At the HISS level, F at a regular Si–Si bond near the interface of SiO2 on relaxed (unstrained) Si0.25Ge0.75(001) (0.7 Å into the Si0.25Ge0.75 from interface 2) (remark: one site in one model; a metastable level in HSE06; the passivant doesn't stay bonded at the defect; the defect moves or rebonds away from this site; the same calculation in HSE06 missed its lab check) shows a (0/-1) charge transition level above the VBM of Si0.25Ge0.75 of 0.19 eV.

According to PBE0-D4//rev-vdW-DF2, gaseous GaC9H21S3 in the saturated vapor over solid Ga2(C3H7S)6 (C3H7S has SMILES CC(C)[S-]) (molecular crystal, space group P-1, 1 formula unit per primitive cell, hypothetical packing copied from the Al analogue, an ordered model of a disordered crystal) (remark: the same calculation in rev-vdW-DF2 missed its lab check on differences between like compounds; melting and decomposition are ignored; this method overstates metal-organics' vapor pressures, on average over tenfold) has a mole fraction at the temperature giving a vapor pressure of 1 Torr of 0.026.

At the r²SCAN level, Rh segregated at the Σ5 (310)[001] symmetric tilt grain boundary in bcc Mo (most stable site, one solute atom per 0.78 nm²) shows a minimum Rh-Mo distance from the solute of 2.51 Å, a QTAIM charge of the Rh solute of -0.94 e and a volume of the Voronoi polyhedron around the Rh solute of 16.4 Å³.

At the HSE06 on r2SCAN geometries level, an extra Co atom in amorphous Zr2Al2O7 (charge +1, Fermi level at mid-gap, mean over cells' lowest sites) (remark: not checked against measurements; a learned potential made the glass) shows a dissolution energy with respect to a free Co atom of -3.05 eV.